Simulation summary

compound	symmetry	theory	−ΔH$_{f}$ per unit mass (RPA) [kJ/g]
AlTi$_{2}$	P6$_{3}$/mmc	derived from the RPA on formation and cohesion (on PBEsol's orbitals)	0.728
C$_{2}$NbTi	R$\bar{3}$m	derived from the RPA on formation and cohesion (on PBEsol's orbitals)	1.934
C$_{2}$CoSc	P4/nmm	derived from the RPA on formation and cohesion (on PBEsol's orbitals)	1.046
Ni2Al	Pnma	derived from the RPA on formation and cohesion (on PBEsol's orbitals)	0.918
AlNi$_{2}$Zr	Fm$\bar{3}$m	derived from the RPA on formation and cohesion (on PBEsol's orbitals)	0.959
TiBe	Pm-3m	derived from the RPA on formation and cohesion (on PBEsol's orbitals)	0.567
ordered Zr$_{0.5}$Ti$_{0.5}$B$_{2}$	P6/mmm	derived from the RPA on formation and cohesion (on PBEsol's orbitals)	3.319
Ni$_{2}$Si$_{2}$Y	I4/mmm	derived from the RPA on formation and cohesion (on PBEsol's orbitals)	1.506